Calculated properties

* 6H-carborundum in P6_3mc, hexagonal: GGA-PBE (remark: doubtful: it includes the strain energy of another functional's geometry) ΔE (vs. R3m phase) -0.02 meV atom⁻¹
* ilmenite-type cadmium metastannate: GGA-PBE (remark: doubtful: it includes the strain energy of another functional's geometry) ΔE (vs. R3m phase) -229.7 meV atom⁻¹
* MgCdTe2 in I-42d: GGA-PBE ΔE (vs. R3m phase) -0.09 meV atom⁻¹
* tetragonal GeSb2S4 in I-4m2, tetragonal: PET-OMat-S (machine-learned potential) (remark: doubtful: it includes the strain energy of another functional's geometry) ΔE (vs. R3m phase) 46.75 meV atom⁻¹
* monoclinic indium(II) selenide in C2/m, monoclinic: GGA-PBE (remark: doubtful: it includes the strain energy of another functional's geometry) ΔE (vs. R3m phase) 41.90 meV atom⁻¹
* rhombohedral KNbO3 in R3m, started as R3c: vdW-DF-C09 (remark: doubtful: it includes the strain energy of another functional's geometry) ΔE (vs. R3m phase) 0.31 meV atom⁻¹
* hexagonal bismuth arsenide (BiAs) in P6_3mc, hexagonal: GGA-PBE ΔE (vs. R3m phase) 124.2 meV atom⁻¹
* trigonal ordered Cd0.5Zn0.5S in P3m1, trigonal: PET-MAD-S 1.6 (machine-learned potential) ΔE (vs. R3m phase) -0.03 meV atom⁻¹
* zincblende Si0.5Sn0.5: PET-MAD-S 1.6 (machine-learned potential) ΔE (vs. R3m phase) -39.27 meV atom⁻¹
* hexagonal nickel monoselenide in P6_3/mmc, hexagonal: DFT-LDA (remark: doubtful: it includes the strain energy of another functional's geometry) ΔE (vs. R3m phase) 49.05 meV atom⁻¹
* cubic PbTiO3 in Pm-3m: GGA-PBE ΔE (vs. R3m phase) 20.59 meV atom⁻¹
* tausonite (strontium titanium trioxide): r2SCAN meta-GGA (remark: doubtful: it includes the strain energy of another functional's geometry) ΔE (vs. R3m phase) 0.37 meV atom⁻¹
* tetragonal ordered In0.5Al0.5N in I-42d, tetragonal: PET-OMat-S (machine-learned potential) ΔE (vs. R3m phase) -93.79 meV atom⁻¹
* hexagonal gallium monoselenide (GaSe) in P-6m2, hexagonal: DFT-LDA ΔE (vs. R3m phase) 0.36 meV atom⁻¹, shear modulus (VRH average) 18.94 GPa, Young's modulus E in the Hill approximation 47.33 GPa
* rhombohedral ordered Mg0.5Zn0.5O in R-3m, rhombohedral: MACE-MPA-0+D3(BJ) (machine-learned potential) ΔE (vs. R3m phase) -32.89 meV atom⁻¹
* InGaO2 in P63/mmc: rev-vdW-DF2 ΔE (vs. R3m phase) -153.1 meV atom⁻¹
* trigonal ordered Mg0.5Zn0.5Se in P3m1, trigonal: DFT-LDA (remark: doubtful: it includes the strain energy of another functional's geometry) ΔE (vs. R3m phase) 0.86 meV atom⁻¹
* 4H-zinc monosulfide, started as P63mc: Stillinger-Weber (force field) ΔE (vs. R3m phase) -0.01 meV atom⁻¹
* zincblende Si0.5Ge0.5: GFN1-xTB (tight binding) ΔE (vs. R3m phase) 12.66 meV atom⁻¹
* hexagonal ordered Sn0.5Ge0.5 in P6_3mc, hexagonal: GGA-PBEsol ΔE (vs. R3m phase) -45.59 meV atom⁻¹
* hexagonal germanium(II) selenide (GeSe) in P6_3mc, hexagonal: DFT-LDA (remark: doubtful: it includes the strain energy of another functional's geometry) ΔE (vs. R3m phase) 183.7 meV atom⁻¹
* trigonal copper monoiodide (CuI) in P3m1, trigonal: DFT-LDA ΔE (vs. R3m phase) -44.01 meV atom⁻¹
* ReTe2 in P63/mmc: SCAN (remark: doubtful: it includes the strain energy of another functional's geometry) ΔE (vs. R3m phase) 2.01 meV atom⁻¹
* cubic lithium metaniobate (LiNbO3) in Pm-3m, cubic: MACE-MPA-0 (machine-learned potential) ΔE (vs. R3m phase) 93.84 meV atom⁻¹